First-principles data

rev-vdW-DF2 predicts that cyclic C(CH)CHCHCHCH adsorbed on the Rh(100) surface (remark: this method missed its lab check) has a formation energy with CH4(g) and H2(g) as reference states of 4.59 eV.
RPBE//rev-vdW-DF2 predicts that adsorbed CHC on Ru(10-15) with preadsorbed O at 8.9 atoms/nm² (in-plane cell area 1.35 nm²) (remark: the same calculation in rev-vdW-DF2 missed its lab check on clean surfaces; the layer rearranges into a higher form than its reference, and a lower one may exist; the search may have missed a lower arrangement of the layer) has a formation energy with CH4(g) and H2(g) as reference states of 3.06 eV and a weakening of adsorption relative to the clean surface (positive if weaker) of 1.00 eV.
HISS predicts that the iron interstitial (Fe_i) in the vicinity of the Si(001)–SiO2 interface (structural model 2) (1.5 Å into the Si from interface 1, bonded to 4 O at charge +2, bonded to 6 Si at charge -2, Fermi level at the VBM of Si, against bcc Fe) (remark: one site in one model; includes a wider rearrangement of the stack; the defect moves or rebonds away from this site; its depth differs with its charge; a hybrid's energy for a metal is a doubtful reference; not checked against measurements) has a ΔE_f, charge state +2 of 0.03 eV.
r2SCAN predicts that an N vacancy close to the Si3N4/GaN interface for the two polar orientations of GaN (3.7 Å inside the a-Si3N4 layer, measured from interface 2 with the N-face (000-1) of GaN, site bonded to 3 Si atoms, with the Fermi level at the GaN VBM and the N2 molecule as the chemical-potential reference) (remark: one site in one model; includes a wider rearrangement of the stack; not converged with the cell's size; not checked against measurements) has a ΔE_f, charge state +3 of 0.13 eV, a ΔE_f, charge state +2 of 0.46 eV and a ΔE_f, charge state -1 of 3.03 eV.
RPBE//rev-vdW-DF2 predicts that the Mo adatom on O/Mo(321) at a precoverage of 16.2 O per nm² (in-plane cell area 1.11 nm²) (remark: the same calculation in rev-vdW-DF2 missed its lab check on clean surfaces) has a ΔE_f (reference: Mo(s)) of 1.25 eV and a weakening of adsorption relative to the clean surface (positive if weaker) of 0.76 eV.